HLE17 predicts that PdCo2PtGe2 in P3m1 has a density of states within about 0.2 eV of the Fermi level of 0.659 states/eV per atom.
r2SCAN predicts that ZrNiAgSi2 in I-4m2 has a density of states within about 0.2 eV of the Fermi level of 0.307 states/eV per atom, a shear modulus (Hill average) of 70.52 GPa, a Young's modulus (Hill average) of 183.9 GPa, an elastic constant C11 of 222.0 GPa, an elastic constant C12 of 114.7 GPa and an elastic constant C13 of 120.0 GPa.
B1WC predicts that LuTiNO2 in Imma has an onset of strong absorption (10 per μm) of 2.563 eV, a reflectance at 589 nm of 25.88 %, a refractive index at 589 nm of 3.058, an extinction coefficient at 589 nm of 0.191, a refractive index at 193 nm of 2.630 and an extinction coefficient at 193 nm of 1.157.
HSE06 gives Ga2ScAlO6 in C2/m (on the lattice of Lu2ScAlO6) a theoretical smallest direct gap of 2.481 eV and a hole mass (harmonic mean over directions) of 1.093 m_e.
PBEsol predicts that VCd12 in Im-3 has a density of 8.512 g/cm³, a mean distance to the nearest neighbour of 2.943 Å, a lattice constant a of 8.174 Å and a mean distance from the Cd site to its 11 nearest neighbours of 3.056 Å.
MACE-MPA-0 (machine-learned potential) gives TaNb2Mn3 in I4/mmm (I4/mmm ordering, 67% unlike pairs) a volume of 14 Å³/atom.
SG4 gives CsBaBi in P4/nmm (pressure: 3 GPa) (remark: doubtful) a mean electron effective mass of 0.92 m_e.
HSE06@PBE gives InAl5N6 in P3m1 (under biaxial strain of -3% in the (0001) plane, other dimensions fixed) a theoretical band gap of 2.5 eV.
PBEsol gives Ti2Co3NiSiGe3 in P1 ([100] axis strained uniaxially by +1%) a density of states within about 0.2 eV of the Fermi level of 0.770 states/eV per atom, an energy relative to the unstrained cell of 0.920 meV/atom and a uniaxial stress, positive in tension of 2.084 GPa.
PBEsol predicts that LiScSeTe in R3m has a volume of 28 Å³/atom.
PBEsol predicts that FeCoMn4 in P21/m (remark: doubtful) has a density of states within about 0.4 eV of the Fermi level of 1.227 states/eV per atom, a spin polarisation near the Fermi level of 9.37 % and a largest spin moment on one atom of 1.496 μB.
r2SCAN predicts that Y3Lu3Al2N in Fmm2 has a bulk modulus of 69 GPa.
HSE06 predicts that ordered BeSn0.5Ge0.5P0.5As1.5 in P1 has a volume of 20 Å³/atom.
PET-MAD-S 1.6 (machine-learned potential) predicts that ordered PbSn2Zn0.5Cd0.5Te4 in Fmmm has a lowest optical phonon at the zone centre (negative if imaginary) of -71.70 cm⁻¹.
rVV10 gives MoReS4 in Pmmn a formation energy of -0.7 eV/atom.
PBEsol predicts that FeBiO4 in I41/a has an elastic constant C13 of 80.67 GPa, an elastic constant C33 of 146.4 GPa, an elastic constant C44 of 38.30 GPa, a largest spin moment on one atom of 2.147 μB, a Poisson's ratio (Hill average) of 0.369 and a longitudinal speed of sound in a polycrystal of 4.770 km/s.